monoclinic zirconium oxide (P2$_1$/c), Ir$_{\mathrm{Zr}}$ defect, spin-polarized, total moment 1 μB at charge state -2 and 0 μB at charge state -3; r2SCAN meta-GGA (remark: one charge is never the lowest (negative U)); total mass-weighted distortion ΔQ (-2/-3) 1.88 amu^½ Å; largest atomic displacement between the -2 and -3 charge states 0.08 Å
amorphous In-Zn oxide (In:Zn = 5:1), O atom (neighbours Zn at 1.92 Å (which has 4 O), In at 2.12 Å (5 O), In at 2.20 Å (6 O)), defect-free, quenched sample 3, 1 eV broadening, energy scale calibrated to ZnO's measured peak; LAK with a full core hole on r²SCAN geometries (remark: such values missed their lab check; a learned potential made the glass); leading-edge position of the O K-edge XAS at σ$_{abs}$ = 0.25 Mb 530.82 eV; center of gravity of the O K-edge absorption from 528 to 548 eV 538.47 eV; location of the 1st of 2 maxima in the O K-edge absorption cross-section 532.6 eV; O K-edge photoabsorption peak location (no. 2 of 2) 535.9 eV
bilayer of ZrSSe (S-Zr-Se from the bottom) on ZrSSe (Se-Zr-S from the bottom) in AcB CbA stacking, site order: bottom to top, uppercase = anion; r²SCAN+rVV10 (remark: not checked against measurements); energy of the valence band top at the Gamma point measured from the vacuum level above -6.244 eV; contribution of layer 1 from the bottom to the valence band maximum 50 %; contribution of layer 2 from the bottom to the valence band maximum 50 %; conduction band edge at M with respect to the vacuum level above the slab -5.359 eV; CBM weight on layer 1 from the bottom 50 %; CBM weight on layer 2 from the bottom 50 %
non-crystalline InGaZnO$_4$ formed by cooling at 3 kelvin per picosecond, Ga atom (bonded to 4 O; 3.60 Å from the defect) at an O vacancy (charge +2; the missing O was bonded to 1 Ga and 2 Zn; nearest metals Zn at 2.1 Å, Ga at 2.1 Å, Zn at 2.9 Å, In at 2.9 Å and Ga at 3.1 Å); LAK on r²SCAN geometries (remark: such values missed their lab check; a learned potential made the glass; includes a lasting rearrangement of the glass); C_Q(⁷¹Ga) -20.6 MHz
Cd single atom on a free-standing 1H-MoTe$_2$ monolayer with a single O-for-Te substitution in the top Te layer; RPBE on r²SCAN+rVV10 geometries (remark: not checked against measurements); crossing barrier from the upper face to the lower face, with the landed adatom as initial state 3.36 eV; penetration barrier from below, relative to the landing site 3.38 eV
fluorinated α-Al$_2$O$_3$(0001) with 10.2 F/nm², ligand transfer F* + SiCl4 → Cl* + SiFCl3, which hands Cl to a top Al atom (originally bonded to 2 O and 2 F; already with 1 Cl in place of as many F), surface area of 1.37 nm² per cell; rev-vdW-DF2//r²SCAN+rVV10 (remark: r2SCAN+rVV10 missed its lab check on barriers; a lower path may exist; other bonds change too; the product has a lower form; the starting surface has a lower form); overall barrier including desorption (largest rise from any state to a later one) 2.40 eV
amorphous oxide with a metal composition of In:Ga:Zn = 1:4:1, Ga atom (bonded to 4 O; 3.29 Å from the defect) at interstitial H (charge -1; as H on metal; nearest metals Ga at 1.8 Å, In at 1.9 Å, Ga at 2.2 Å, Ga at 3.2 Å and Ga at 3.3 Å); r2SCAN meta-GGA (remark: such values missed their lab check; a learned potential made the glass; usually not the lowest form at this charge; includes a lasting rearrangement of the glass); C_Q(⁷¹Ga) -13.5 MHz; EFG asymmetry parameter η 0.20
gas-phase oxidative addition of HBr to NiCl$_2$ to form NiHBrCl$_2$; r²SCAN-D4//ωB97X-D3(BJ) (remark: the same calculation in ωB97M-V missed its lab check on transition metals' reaction enthalpies; spin-contaminated; a species has a lower, rearranged form); enthalpy of reaction at 298 K 129.3 kJ mol⁻¹
gaseous COBr2, name: carbonyl bromide; binary-encounter-Bethe (BEB) theory on Hartree-Fock orbitals with an ωB97M-V threshold (remark: this method missed its lab check); total electron-impact ionization cross section at the peak 9.88 Å²
amorphous ternary oxide containing indium and gallium in a mole ratio of 1 to 5, O atom (bonded to 2 Ga at 1.79 to 1.82 Å), pristine, quenched model 4; r2SCAN meta-GGA (remark: such values missed their lab check; a learned potential made the glass); ¹⁷O quadrupole coupling constant (C_Q) -6.74 MHz; EFG asymmetry parameter η 0.66
rutile titania, Tc$_{\mathrm{Ti}}$ defect, charge 0, spin 3/2, about D2h symmetry, nucleus: O with 2 Ti at 1.94 to 1.96 Å and 1 Tc at 1.99 Å, 1.99 Å from the atom with the most spin, mean of 4 alike; DD-PBE0 on HSE06 geometries; isotropic hyperfine interaction with the oxygen-17 nucleus 0.08 MHz; anisotropic ¹⁷O hyperfine coupling constant b (A∥ = a + 2b) 2.50 MHz; net spin within the atom's Voronoi cell 0.090 electrons
the gas-phase protolysis WH2Cp2 + CH3SH → WH(CH3S)Cp2 + H2; transition-state theory with Eckart tunneling on PBE0-D3(BJ)//ωB97X-D3(BJ) (remark: the same calculation in ωB97M-V missed its lab check on rates); log10 of the bimolecular rate constant in cm³/(molecule·s) at 100 °C (high-pressure limit) -41.8; log10 of the bimolecular rate constant in cm³/(molecule·s) at 200 °C (high-pressure limit) -35.9; log10 of the bimolecular rate constant in cm³/(molecule·s) at 300 °C (high-pressure limit) -32.1; log10 of the bimolecular rate constant in cm³/(molecule·s) at 400 °C (high-pressure limit) -29.3
amorphous oxide with a metal composition of In:Ga:Zn = 1:3:6, Zn atom (bonded to 4 O; 3.24 Å from the defect) at an O vacancy holding one H (charge +1; as H on metal; the missing O was bonded to 4 Zn; nearest metals Zn at 2.0 Å, Zn at 2.0 Å, Zn at 2.9 Å, Zn at 2.9 Å and Zn at 3.3 Å); LAK on r²SCAN geometries (remark: such values missed their lab check; a learned potential made the glass); ⁶⁷Zn quadrupolar coupling constant C_Q 22.0 MHz
amorphous oxide with a metal composition of In:Ga:Zn = 1:1:4, Ga atom (bonded to 4 O; 3.26 Å from the defect) at interstitial H (charge -1; as a hydroxyl; nearest metals Zn at 2.3 Å, Zn at 2.5 Å, Zn at 2.5 Å, Zn at 2.6 Å and Ga at 2.9 Å); r2SCAN meta-GGA (remark: such values missed their lab check; a learned potential made the glass; it may ionize in a larger cell; metals trap two of the electrons, and in HSE06 such forms are almost never as stable as charge +1; includes a lasting rearrangement of the glass); C_Q(⁷¹Ga) -19.9 MHz; EFG asymmetry parameter η 0.60
gaseous SbH2(SiH3), name: dihydrido(silyl)antimony; binary-encounter-Bethe (BEB) theory on G0W0 levels//ωB97X-D3(BJ) (remark: this method missed its lab check); total electron-impact ionization cross section at the peak 10.8 Å²
amorphous ternary oxide containing indium and zinc in a mole ratio of 1 to 5, In atom (bonded to 5 O; 3.60 Å from the defect) at an O vacancy holding one H (charge +1; as H on metal; the missing O was bonded to 4 Zn; nearest metals Zn at 1.9 Å, Zn at 2.0 Å, Zn at 2.1 Å, Zn at 2.1 Å and Zn at 3.5 Å); r2SCAN meta-GGA (remark: such values missed their lab check, which had only other elements; a learned potential made the glass); ¹¹⁵In quadrupolar coupling constant C_Q -154 MHz; EFG asymmetry parameter η 0.28